formula  space group  case  theory  remark  result  experiment
YRh2NiB  P4/mmm  -  HSE06 hybrid DFT  -  DOS near E_F (about ±0.2 eV) 0.051 states/eV per atom  -
Ba₃Zn₃AsP₂H₃  R3  -  DFT (PBEsol)  -  compression modulus 56 GPa  -
In2Al3GaP4Sb2  Cm  -  OFR2  doubtful: the gap is so narrow that the bands may be crossed or inverted  calculated energy gap 0.1 eV  -
zirconium trisulfide  P2₁/m  -  HSE06+D3(BJ)  -  calculated minimum vertical band gap 2.025 eV  smallest direct gap = 2.57 eV (ZrSe3 type, single crystal, E perpendicular to b, optical absorption)
Ba3OSe2  P-3m1  -  r2SCAN meta-GGA  without LO-TO splitting  highest phonon wavenumber at q = 0 (without LO–TO splitting) 266 cm^-1  -
AgCuCdPbSe₄  I4̄  -  r2SCAN meta-GGA  -  DOS near E_F (about ±0.2 eV) 0.198 states/eV per atom  -
Cs₄TeSe  P4/mmm  -  PBEsol+D3(BJ)-ATM  doubtful  m_h* (harmonic average over directions) 1.726 mₑ  -
Sn₂Si₃C₄Ge  I4̄m2  -  r2SCAN meta-GGA  -  min. optical phonon freq. at Γ (imag. as negative) 97.61 cm^-1  -
hafnium diselenide  R3̄m  -  rVV10  -  min. optical phonon freq. at Γ (imag. as negative) 83.50 cm^-1  -
MgCd2Zn2S5  Imm2  -1% biaxial strain in the (001) plane  HSE06 hybrid DFT  -  calculated minimum vertical band gap 2.747 eV; strain energy per atom 0.953 meV atom⁻¹; average in-plane stress (tensile positive) -0.683 GPa  -
LaTaN₂O  Pmc2₁  -  MACE-MPA-0 (machine-learned potential)  -  compression modulus 171 GPa  -
Cd3ZnS2Te2  Pmm2  -  r2SCAN meta-GGA  -  enthalpy of formation -0.7 eV per atom  -
ZrMoN  P4/nmm  -0.5% uniaxial strain along [110]  SCAN  -  DOS near E_F (about ±0.2 eV) 0.392 states/eV per atom  -
CdAsP  P3m1  -  HISS  -  calculated energy gap 0.0 eV  -
sodium fluoride (NaF₂)  C2/m  -  DFT-LDA  -  calculated minimum vertical band gap 1.396 eV  -
tungsten digermanide  I4/mmm  -1% equibiaxial strain in (001)  DFT (PBEsol)  -  DOS near E_F (about ±0.2 eV) 0.297 states/eV per atom; average Fermi velocity 4.783 10⁵ m/s; strain energy per atom 4.135 meV atom⁻¹; average in-plane stress (tensile positive) -4.466 GPa  -